thermal ALD of Ni2Si on Ni-terminated δ-Ni2Si(100) (axes b < a < c) from Ni(EtCp)2, then SiH3Cl, doses: 10 Pa for 2 s then 100 Pa for 10 s, with 5 s purges by a mean-field microkinetic model on r2SCAN+rVV10//rev-vdW-DF2 (worse than guessing on published processes) (remark: this model missed its lab check; growth from the precursor alone may be false; the model has no sink for the precursor's carbon, so any that stays limits growth; some by-products' volatility is assumed; saturation is unsure, as dense layers rebuild the surface; no growth of Ni2Si, with solid SiC favoured; that may be false, as this functional puts deposition too far uphill) → net Ni growth per cycle (100 °C) 0.00 atoms/nm², net Si growth per cycle (100 °C) 0.00 atoms/nm², net Ni growth per cycle (300 °C) 0.00 atoms/nm², net Si growth per cycle (300 °C) 0.00 atoms/nm², net Ni growth per cycle (400 °C) 0.00 atoms/nm², net Si growth per cycle (400 °C) 0.00 atoms/nm²
thermally activated (plasma-free) ALD of NiSi$_{2}$ on NiSi$_{2}$(111) with Si termination, half-cycles in the order Ni(PF$_{3}$)$_{4}$, Si$_{2}$H$_{6}$, doses: 10 Pa for 2 s then 100 Pa for 10 s, with 5 s purges by a mean-field microkinetic model on rev-vdW-DF2 (worse than guessing on published processes) (remark: this model missed its lab check; no growth of NiSi2; that may be false, as this functional puts deposition too far uphill) → net Ni growth per cycle (400 °C) 0.00 atoms/nm², net Si growth per cycle (400 °C) 0.00 atoms/nm²
thermally driven ALD of NiSi by alternating exposure of the mixed nickel/silicon-terminated NiSi(111) surface to (cyclopentadienyl)nitrosylnickel and then SiH$_{2}$I$_{2}$, doses: 10 Pa for 2 s then 100 Pa for 10 s, with 5 s purges by a mean-field microkinetic model on RPBE//rev-vdW-DF2 (worse than guessing on published processes) (remark: this model missed its lab check; the model has no sink for the precursor's carbon, so any that stays limits growth; some by-products' volatility is assumed; saturation is unsure, as dense layers rebuild the surface; no growth of NiSi, with solid SiO2 favoured; that may be false, as this functional puts deposition too far uphill; not yet steady) → net Ni growth per cycle (400 °C) 0.00 atoms/nm², net Si growth per cycle (400 °C) 0.045 atoms/nm²